crystal	space group	case	theory	remark	result
monoclinic HfO2	P21/c	selenium substitutional on oxygen, O sublattice position coordinated by 4 Hf atoms, mean separation 2.20 Å, total spin magnetization 0 μB (charge state +6), 1 μB (charge state +5), metastable state of the +6 defect	DFT (r2SCAN)	it has rearranged away from the named sites; one charge is never the lowest (negative U); an unsure charge correction; one charge would lose its carrier to a band; from an extrapolated curve; such values missed their lab check	ΔE_rel at q = +6, initial geometry q = +5 1.41 eV
beta-Si3N4	P63/m	rhodium substitutional on silicon, total magnetic moment 1 μB for q = 0 and 2 μB for q = -1	hybrid DFT (HSE06)	such values missed their lab check	ΔE_rel at q = 0, initial geometry q = -1 0.70 eV; Huang–Rhys factor in charge state 0, starting from the geometry of charge state -1 12; ħω_eff, charge state q = 0, along the 0/-1 configuration coordinate 47 meV; ΔE_rel at q = -1, initial geometry q = 0 0.73 eV; Huang–Rhys factor in charge state -1, starting from the geometry of charge state 0 13; ħω_eff, charge state q = -1, along the 0/-1 configuration coordinate 47 meV